Ca2VO3 in C2/m, Ti substituting for V, 1 in 8 by DFT (PBEsol) => total magnetic moment per cell 1 μB, highest spin magnetic moment among all atomic sites 2.072 μB
Al9NbTi2 in Immm, orthorhombic by r²SCAN+rVV10+SOC (remark: doubtful: it includes the strain energy of another functional's geometry) => enthalpy of formation -0.45 eV atom⁻¹
SnPb2SeTe2 in P3m1, trigonal, (11-20)-oriented surface, slab thickness = 11.1 Å by HISS+SOC => calculated minimum direct energy gap 1.050 eV
BiInMg in F-43m, cubic, neutral In self-interstitial (In_i), 24-atom simulation cell by HSE06 hybrid DFT => calculated energy of the lowest unoccupied state relative to the highest occupied state 0.000 eV
In3Au2PtY3 in P-62m, hexagonal, (10-10)-oriented surface, slab thickness = 13.3 Å by r2SCAN meta-GGA (remark: doubtful) => near-Fermi-level density of states (DOS, window half-width ≈ 0.2 eV) 0.660 states/eV per atom
InHgCsCl6 in P312, trigonal by DFT (PBEsol) => bulk elastic modulus 16 GPa
Pd6S in P-31c, trigonal by DFT-LDA => near-Fermi-level density of states (DOS, window half-width ≈ 0.4 eV) 0.673 states/eV per atom
AgRh2Y3 in P4/mmm, tetragonal by r2SCAN meta-GGA => unit-cell parameter a 3.448 Å, cell parameter along the c axis 10.72 Å, ρ_calc 7.560 g/cm³, average nearest-neighbour interatomic distance 2.986 Å, separation of the closest pair of atoms 2.948 Å
WNb3S8 in Cm, monoclinic, Ta substitutional on Nb (Ta_Nb) (site 3 of 3), substitution level 1/12 by r²SCAN+rVV10 (remark: doubtful: the cells may differ in a second way, such as a distortion that only some of them made, so their differences needn't come from the stated change) => near-Fermi-level density of states (DOS, window half-width ≈ 0.4 eV) 0.491 states/eV per atom
LaIrIn2 in Cmcm by PET-OMat-S (machine-learned potential) => volume 23.8 A^3/atom
PdPtBa4Br2 in P2/m, monoclinic, neutral Ba vacancy (V_Ba) (next to 3 Br, 1 Pd and 2 Pt), 32-atom simulation cell by HSE06 hybrid DFT => near-Fermi-level density of states (DOS, window half-width ≈ 0.4 eV) 0.456 states/eV per atom
strontium metatantalate (SrTa2O6) in P4/mmm, tetragonal, Hf substitutional on Ta (Hf_Ta), substitution level 1/8 by HSE06 hybrid DFT => calculated energy of the lowest unoccupied state relative to the highest occupied state 0.000 eV